Simulation summary

Rb2TeAt6(101) (space group I4/m), slab thickness = 13.5 Å | PBEsol | E_surf 0.07 J m-2
MgCdO2 (space group Pmmn), (100) surface, 9.4 Å film | SevenNet-0+D3(BJ) (machine-learned potential) | E_surf 1.84 J m-2
strontium cobalt antimonide SrCo2Sb2 (space group I4/mmm), (101) slab, slab thickness = 8.0 Å | HISS | electronic density of states near the Fermi level (within about 0.2 eV) 0.348 states/eV per atom | spin polarisation in the vicinity of the Fermi level 50.82 % | maximum atom-resolved spin moment 1.806 μB
Nb5TaAs2P4 (space group P1), W_Ta center, 1-in-4 replacement | r2SCAN+rVV10+SOC (remark: doubtful: it includes the strain energy of another functional's geometry) | energy of substitution 1.23 eV